## In-Zn-O in the amorphous phase (In:Zn at. ratio 1:2), In atom (bonded to 6 O; 3.84 Å from the defect) at interstitial H (charge -1; as H on metal; nearest metals Zn at 1.6 Å, In at 2.2 Å, Zn at 2.4 Å, Zn at 3.1 Å and In at 3.3 Å)
r2SCAN results
remark: not checked against measurements; a learned potential made the glass; usually not the lowest form at this charge; without the cell's charged background, about 0.2 eV higher per unit of positive charge; with the core hole its sign may differ
initial-state In 1s binding-energy shift (relative to its element's mean in the defect-free film): -0.14 eV
initial-state In 1s binding-energy shift (relative to the same atom without the defect): -0.03 eV

## CCCHCHO* + O* -> CCCHCO* + OH* on Ir (100)
r2SCAN+rVV10//rev-vdW-DF2 results
remark: the same calculation in rev-vdW-DF2 missed its lab check
activation barrier from the separately adsorbed reactants: 1.40 eV

## bixbyite indium oxide, substitutional beryllium on the indium site, 0 charge state, spin-1/2, at the In site with 6 O neighbors at an average distance of 2.19 Å, near-C1 symmetry
r2SCAN on HSE06 geometries results
remark: a lower, rearranged state exists
net spin on all the Be atoms: 0.00 electrons
net spin on all the In atoms: -0.02 electrons
net spin on all the O atoms: 1.03 electrons

## reaction C2H4* → 2 CH2* on Al-terminated D023-ZrAl3(110)
harmonic transition-state theory on rev-vdW-DF2 results
remark: this method missed its lab check on barriers
log10 of the forward rate constant in s⁻¹ (200 °C): -3.7
log10 of the forward rate constant in s⁻¹ (300 °C): -0.7
log10 of the forward rate constant in s⁻¹ (400 °C): 1.4
log10 of the backward rate constant in s⁻¹ (300 °C, per site at unit coverages): -6.5
log10 of the reaction probability per collision from the gas (300 °C): -8.6

## bare RuAl(110), ordered monolayer of the phosphonic acid C8H19O3P (R-PO(OH)2 → RPO3H* + ½ H2, R = octyl), 3.19 molecules per nm², 2 per cell
optB88-vdW on rev-vdW-DF2 geometries results
remark: this kind of calculation missed its lab check; r2SCAN+rVV10's magnetism here may be an artefact; such changes were mostly too negative; noisy by about 0.05 eV
change in work function on coating: -1.36 eV

## cubic copper in Fm-3m, cubic, substitutional Ta-P pair (both on Cu sites), 108 atoms in the defect-free supercell
r2SCAN results
Ta-P distance (in the most stable configuration found): 2.52 Å

## c-silicon, substitutional bismuth adjacent to nitrogen at an interstitial site, charge +1, spin 1/2, about Cs symmetry, nucleus: Si with 4 Si at 2.34 to 2.36 Å, 5.73 Å from the atom with the most spin, mean of 2 alike
PBEsol on HSE06 geometries results
remark: sensitive to the k-mesh; the isotropic part lacks core polarization
isotropic ²⁹Si hyperfine coupling a: -6.14 MHz
axial ²⁹Si hyperfine coupling b (A∥ = a + 2b): -0.92 MHz

## a-SiO2 with CH3 bonded to surface Si at 4.1 groups/nm², N atom (in a molecule with no bond to the surface; bonded to 2 C and Zr; one of 3 alike) of intact adsorbed ZrCp(NMe2)3, 0.69 nm⁻² coverage
HSE06 ΔSCF on r2SCAN+rVV10 geometries results
remark: not checked against measurements; one small patch, and a learned potential made the glass
core-level N 1s binding-energy shift (relative to N bonded to 2 C and Zr in gaseous ZrCp(NMe2)3, a mean over 3 such atoms): -0.73 eV

## silicon interfacial diffusion at the coincidence-lattice interface of Cu(111) against N-terminated WC-type TaN(0001), 4:3 surface unit cells, twist angle 30°, in-plane strain in TaN of -0.6% and -0.6%
RPBE results
remark: the same calculation in r2SCAN missed its lab check; an idealized interface
migration barrier of the pair of substitutional Si and a vacancy on Cu sites (along [-101]): 0.81 eV
migration barrier of the pair of substitutional Si and a vacancy on Cu sites (along [1-21]): 0.81 eV

## reaction of RuClF(CO)3 with HF to form RuF2(CO)3 and HCl in the gas phase
ωB97M-V//ωB97X-D3(BJ) results
remark: this method missed its lab check on transition metals' reaction enthalpies
reaction enthalpy at 298 K: 52.5 kJ/mol
Gibbs energy of reaction at 100 °C and 1 bar: 53.3 kJ/mol
Gibbs energy of reaction at 200 °C and 1 bar: 53.4 kJ/mol
Gibbs energy of reaction at 300 °C and 1 bar: 53.4 kJ/mol
Gibbs energy of reaction at 400 °C and 1 bar: 53.5 kJ/mol

## Ga-Zn-O in the amorphous phase (Ga:Zn at. ratio 1:1), Ga atom (bonded to 4 O; 3.67 Å from the defect) at interstitial H (charge +1; as a hydroxyl; nearest metals Zn at 2.2 Å, Ga at 2.3 Å, Zn at 2.4 Å, Zn at 2.6 Å and Ga at 2.6 Å)
r2SCAN results
remark: such values missed their lab check; a learned potential made the glass; the sign means little, as η is near 1
quadrupole coupling C_Q of ⁷¹Ga: -12.6 MHz
field-gradient asymmetry η: 0.91

## In-Ga-O in the amorphous phase (In:Ga at. ratio 1:2), O atom (bonded to 2 In and 2 Ga; 3.82 Å from the defect) at an O vacancy holding one H (charge -1; as H on metal; the missing O was bonded to 3 In and 1 Ga; nearest metals Ga at 1.8 Å, In at 2.2 Å, In at 2.4 Å, In at 2.7 Å and Ga at 2.8 Å)
HSE06 on r2SCAN geometries results
remark: such values missed their lab check; a learned potential made the glass; metals trap two of the electrons, and in HSE06 such forms are almost never as stable as charge +1; includes a lasting rearrangement of the glass
quadrupole coupling C_Q of ¹⁷O: -3.17 MHz

## In-Ga-O in the amorphous phase (In:Ga at. ratio 1:1), O atom (bonded to 4 In; to 3 In without the defect; 3.20 Å from the defect) at an O vacancy (charge +2; the missing O was bonded to 2 In and 1 Ga; nearest metals In at 1.9 Å, In at 2.3 Å, Ga at 2.6 Å, Ga at 3.1 Å and In at 3.2 Å)
HSE06 on r2SCAN geometries results
remark: such values missed their lab check; a learned potential made the glass
quadrupole coupling C_Q of ¹⁷O: 3.20 MHz

## zinc-blende gallium arsenide, substitutional selenium on the arsenic site adjacent to an arsenic vacancy, total spin moment of 0 μB in the +2 charge state and 1 μB in the +1 charge state
DD-r2SCAN results
remark: one charge is never the lowest (negative U); the pair isn't bound at some charges; the carrier changes its orbital on the way; one vibration describes it poorly; such barriers missed their lab check, and real ones can be far lower
Marcus capture barrier (electron capture at charge +2): 0.03 eV
classical capture barrier from the configuration-coordinate curves (hole capture at charge +1): 0.00 eV
Marcus capture barrier (hole capture at charge +1): 0.00 eV

## cubic trinickel silicide in Pm-3m, cubic, substitutional molybdenum on the nickel site
RPBE on r2SCAN geometries results
remark: not checked against measurements
solution energy (against bulk Mo and bulk Ni): 1.48 eV

## monoclinic ZrO2 in P21/c, Nb on Zr's site next to interstitial F, charge -2, spin 1, about C1 symmetry, nucleus: O with 3 Zr at 2.14 to 2.22 Å and 1 Nb at 2.22 Å, 2.22 Å from the atom with the most spin
r2SCAN on HSE06 geometries results
remark: in a test radical the isotropic part was over 25% off the all-electron value
isotropic ¹⁷O hyperfine coupling a: -1.27 MHz
axial ¹⁷O hyperfine coupling b (A∥ = a + 2b): 1.34 MHz